* beta-InSe in P63/mmc: DFT (LDA) theoretical E_LUMO − E_HOMO 0.169 eV